DFT results

Calculations on a single gas-phase pair of neutral Zr and I atoms (lowest electronic state found, relative to the separate atoms) with scalar-relativistic PBE0 (remark: not checked against measurements) yield an interatomic potential energy U(r) at r = 2.4 Å of -3.042 eV.

Calculations on the gas-phase reaction Ti(tBu)4 → TiH(tBu)3 + Me2C=CH2 with ωB97M-V//PBE0-D3(BJ) (remark: not checked against measurements) yield a reaction enthalpy ΔHr at T = 298 K of 92.5 kJ/mol, a Gibbs free energy of reaction at 298 K and 1 bar of 28 kJ/mol, a Gibbs free energy of reaction at 500 K and 1 bar of -14 kJ/mol and a Gibbs free energy of reaction at 700 K and 1 bar of -54 kJ/mol.

Calculations on a Zn atom (in C2H5Zn; bonded to C, and to 2 O of the surface) of the adsorbed product of the step O-H* + ZnEt2 → O-ZnEt* + C2H6 on hydroxylated anatase TiO2(001) surface (4.7 terminal OH/nm²) (coverage 0.78 per nm²) with HSE06 ΔSCF on r2SCAN+rVV10 geometries (remark: not checked against measurements; the real surface's full reconstruction is left out; the product may have lower forms) yield a core-level Zn 2p3/2 binding-energy shift (relative to Zn bonded to 2 C in gaseous ZnEt2) of -0.97 eV.

With scalar-relativistic CCSD(T), we obtain for a single gas-phase pair of neutral Be and Fe atoms (lowest electronic state found, spin-unrestricted) (remark: unlike r2SCAN's) a net number of unpaired electrons at 0.8 Å of 0.00 and a net number of unpaired electrons at 1.6 Å of 4.

Calculations on gaseous V(O)Me2 (name: dimethyloxovanadium) with ωB97M-V//ωB97X-D3(BJ) (remark: not checked against measurements) yield an IE_v of 8.55 eV, an ionization energy (adiabatic) of 8.16 eV, an EA_v of 0.91 eV, an adiabatic electron affinity EA_ad of 1.67 eV and an anion VDE of 2.01 eV.

Calculations on the etch step *Al + *OH + HBr(g) → *Al-Br + H2O(g) (HBr turning OH into H2O) on AlN(0001) with 0.75 ML OH and 0.25 ML H2O on the top-layer Al sites (1.00 nm² cell) with rev-vdW-DF2//r2SCAN+rVV10 (remark: not checked against measurements; a higher saddle may lie on the way; other bonds change too; the polar slab has an unscreened field; the saddle covers only a later part of the step; the saddle covers only part of the step; the saddle may be that of another motion; the surface is metastable, as it has a lower form) yield a reverse barrier from the adsorbed products of 0.04 eV.

With B2GP-PLYP-D3(BJ)//ωB97X-D3(BJ), we obtain for gaseous Si(NEtMe)(OMe)3 (name: (ethylmethylamino)trimethoxysilane) (remark: not checked against measurements) an IE_v of 8.31 eV and an ionization energy (adiabatic) of 7.55 eV.

Calculations on an O atom (of a hydroxyl; neighbours Zn at 1.96 Å (which has 5 O), Zn at 2.11 Å (5 O), In at 2.26 Å (5 O); H at 0.974 Å; 0.97 Å from the defect) at interstitial H (charge +1; as a hydroxyl; nearest metals Zn at 2.3 Å, Zn at 2.4 Å, In at 2.5 Å, Ga at 2.7 Å and Ga at 3.4 Å) in a-InGaZnO4 (low density, 5.53 g/cc) with LAK on r2SCAN geometries (remark: such values missed their lab check; a learned potential made the glass) yield a nuclear quadrupole coupling constant C_Q of ¹⁷O of -5.36 MHz and an EFG asymmetry parameter η of 0.47.

With r2SCAN (VASP), we obtain for Sn replacing In at the coherent twin interface with (111) twin plane in InP in F-43m (a rotation twin, charge +1) (remark: not checked against measurements; uncertain by about 0.005 eV from the potential step across the fault) a dopant segregation energy at the site closest to the fault plane, taken from the side of the polar fault with the lower dopant energy, negative values meaning segregation is favored of 0.016 eV and a minimum segregation energy over sites near the planar fault, for the side of the polar fault on which the defect has the lower energy, negative if bound to the fault of -0.001 eV.

With transition-state theory on RPBE//r2SCAN+rVV10, we obtain for the etch step (*Ge)(*Si)(*SiF)SiF + HF(g) → (*Ge)(*SiF)SiF2 + *SiH (HF breaking the Si-Si back bond; Ge in place of one of the site's Si neighbours) on Si(100)-(2×1):F with one F per dimer atom (1.18 nm² cell) (remark: r2SCAN+rVV10 missed its lab check on barriers) a log₁₀ of the barrier-crossing rate (s⁻¹ per free site) from the gas phase at 25 °C and 1 Torr of -22.0, a log₁₀ of the barrier-crossing rate (s⁻¹ per free site) from the gas phase at 250 °C and 1 Torr of -11.3 and a log₁₀ of the barrier-crossing rate (s⁻¹ per free site) from the gas phase at 600 °C and 1 Torr of -5.4.

Calculations on Zr–O bond cleavage in Zr(OH)3-OZr(OH)3 (a cluster model of ZrO2) by HF together with H3O⁺ in aqueous solution (3 further explicit waters, etchant at 1 mol/L, its parts already together, a path on which the metal first binds the new group) with B3LYP-D4/C-PCM (remark: this method missed its lab check; the metal has fewer neighbors than in many solids, so may react far more easily than its film; the metal may hold too few waters; ωB97M-V's barriers on metals are below measured ones; forms with a further bridge, which can be much lower, were left out) yield a rise in G at 25 °C evaluated between the same two points as the ωB97M-V barrier of 48.6 kJ/mol.

Calculations on an ordered monolayer of the carboxylic acid C5H10O2 (R-COOH → RCOO* + ½ H2, R = butyl) on pristine (100) facet of Cu (3.94 molecules per nm², 1 per cell) with rev-vdW-DF2 (remark: not checked against measurements) yield a reaction energy per molecule relative to the uncoated surface and gas-phase molecules (negative = favorable) of -1.17 eV, a reaction energy per unit area relative to the uncoated surface and gas-phase molecules (negative = favorable) of -4.6 eV/nm² and a substrate work function before coating of 4.81 eV.

Calculations on AlMe2Cl adsorbed on Ru(0001), with a quarter layer of O in hcp hollows (2×2) (coverage 0.99 per nm², intact) with r2SCAN+rVV10 (remark: not checked against measurements; counts from the monomer, though the vapour can be largely dimers) yield a binding energy to the surface (negative if bound) of -2.34 eV.

With ωB97M-V//ωB97X-D3(BJ), we obtain for the CI2⁻ + F dissociation channel of electron attachment to an isolated CFI2 molecule (remark: not checked against measurements) a 0 K thermochemical threshold energy of 2.17 eV.

Calculations on the gas-phase reaction cyclo[C(CH(CH3)2)CH2CH2C(CH3)CHCH] → cyclo[C(CH3)CH2CH2C(CHCH3)CHCH] + CH3 with ωB97M-V//PBE0-D3(BJ) yield a reaction enthalpy ΔrH at T = 298 K of 284.9 kJ/mol.

Calculations on calcium-doped Hf0.5Zr0.5O2 in the polar Pca2_1 phase, Ca on 3.12% of cation sites with compensating V_O on 1.56% of O sites ((001) film at +2% biaxial strain, one quasi-random Zr16Hf15CaO63 cell, single domain, axis 1 the long one and 3 along the polarization as counted from fluorite) with DFT-PBEsol (remark: not checked against measurements) yield a d33,f (clamped film, out-of-plane) of -5.71 pm/V.

Calculations on a C atom (bonded to O and 3 C) of gaseous 1-dimethylamino-2-methyl-2-propanol (Hdmamp) (isolated molecule) with r2SCAN+rVV10 yield a d(C–O) of 1.43 angstrom, a C-C bond length (min) of 1.52 angstrom and a length of the longest carbon–carbon bond of 1.54 angstrom.

With DFT-r2SCAN, we obtain for wurtzite-type AlN with boron substituted on 20.8% of the cation sites (stress-free, one quasi-random Al38B10N48 cell) a c-axis longitudinal speed of sound under open-circuit conditions of 11.14 km/s.

With r2SCAN+rVV10, we obtain for aniline adsorbed on amorphous SiO2 with 4.1 Si-CH3 per nm² (coverage 0.69 per nm², intact) (remark: one small patch, and a learned potential made the glass) a net atoms-in-molecules (Bader) charge on the adsorbate of 0.03 e and an E_vac(after adsorption) − E_vac(before adsorption) of 0.21 eV.

Calculations on CH4 on θ = 0.25 ML O (fcc hollows, 2×2) on Ir(111) (coverage 0.98 per nm², intact) with r2SCAN+rVV10 yield a d_min(H_ads-Ir_surf) of 2.20 angstrom and a largest change in d(C–H) from the free to the adsorbed molecule of 0.023 angstrom.

With LAK on r2SCAN geometries, we obtain for a Zn atom (bonded to 4 O at 1.92 to 2.03 Å) in amorphous In-Ga-Zn oxide (In:Ga:Zn = 5:1:6) (defect-free, quenched sample 4) (remark: such values missed their lab check; a learned potential made the glass) a ⁶⁷Zn quadrupole coupling constant (C_Q) of 16.1 MHz.

Calculations on a freestanding 0.75 nm (100) film of RuAl in Pm-3m (5 atomic layers, both faces Al-terminated, with 5.6 F atoms/nm² adsorbed in an ordered layer on the top face) with PBEsol on rescaled r2SCAN geometries (remark: this method missed its lab check on elements' work functions) yield a mean work function φ (upper and lower surfaces) of 4.75 eV.

With r2SCAN+rVV10//rev-vdW-DF2, we obtain for the reaction Ni(dmap)* → Ni(CH3N(CH3)CH2C(CH3)O)* + H* on Si-terminated NiSi2(111) (dmap: 1-dimethylamino-2-propoxide) (remark: this method puts whole depositions too far uphill) an energy of reaction with all species adsorbed separately of 0.72 eV.

Calculations on CH3CH(CH3)NCHCHNC(CH2)CH3* → CH3CH(CH3)NCHCHNC(CH)CH3* + H* on Al/Co-terminated CoAl(110) with harmonic transition-state theory on r2SCAN+rVV10//rev-vdW-DF2 (remark: the same calculation in rev-vdW-DF2 missed its lab check on barriers; the program warned about an electronic state; the slab's lower magnetic state isn't used) yield a log10 of the forward rate constant in s⁻¹ at 200 °C of 11.6, a log10 of the forward rate constant in s⁻¹ at 300 °C of 11.9, a log10 of the forward rate constant in s⁻¹ at 400 °C of 12.1, a log10 of the reverse rate constant in s⁻¹ at 300 °C, per site at unit coverages of 8.0 and a log10 of the reaction probability per incident gas molecule at 300 °C of 0.0.